First-principles data

r²SCAN with HSE06's shift gives melt-quenched amorphous La0.54Y0.36Sr0.1O0.74N0.473 (remark: a learned potential made the glass) a calculated Tauc band gap of 2.80 eV and a n (λ = 633 nm) of 2.359.
r²SCAN with HSE06's shift gives amorphous Sb40As21Si9Se30 (remark: a learned potential made the glass; this method failed a lab check: Tauc gap, between like materials) a calculated Tauc band gap of 0.606 eV.
r2SCAN gives melt-quenched amorphous (Al2O3)0.425(HfO2)0.425(Y2O3)0.15 (remark: a learned potential made the glass) a static k value of 13.3.
r²SCAN with HSE06's shift predicts that melt-quenched amorphous Ge6Si11Sb6Te77 (at.%) (remark: a learned potential made the glass) has a n (λ = 1550 nm) of 4.287.